Simulation summary

Calculations on the (20-1) surface of CsSc3S5 (C2/m) with r2SCAN+rVV10 yield a surface energy of 0.54 J/m2. With HSE06, we obtain for ScGaO3 (P63cm) a calculated least direct gap of 5.11 eV. With r²SCAN, we obtain for a (110)-oriented cubic GaAgLu2 surface (Fm-3m) a work function of 3.79 eV. Calculations on Cr4C3 (C2/m) with PBEsol yield a bulk modulus of 230 GPa. Calculations on monoclinic Ti2HfN3 (C2/m) (pair: Hf Ti) with PET-MAD, in a cluster expansion on structures that the potential relaxed and DFT didn't yield a share of antisites at 1000 K by a learned potential's cluster expansion of 66.7 % and an ordering energy by a learned potential's cluster expansion of 1 meV per atom. With r²SCAN, we obtain for a (001)-oriented orthorhombic SnRu2Y2 surface (Immm) (remark: on (001), C next to Y, H to Ru and Y) a barrier to splitting gaseous CH4 in r2SCAN of 0.72 eV, a barrier to splitting adsorbed CH4 in r2SCAN of 0.87 eV, a transition-state energy for splitting CH4 in r2SCAN of 0.72 eV and an energy of CH4's fragments side by side in r2SCAN of -0.24 eV. With HSE06, we obtain for tetragonal Ca3SrN2F2 (P-4m2) a calculated least direct gap of 2.07 eV, a calculated band gap with spin-orbit coupling of 2.07 eV, a density of 3.42 g/cm³ and an energy above competing phases of 31 meV/atom. With r2SCAN+rVV10, we obtain for the (001) surface of PbVO3 (P4mm) a surface energy of 0.94 J/m2.